First-principles data

LaVGe$_3$ in P6$_3$/mmc was studied in r2SCAN, where its formation energy equals -0.64 eV per atom.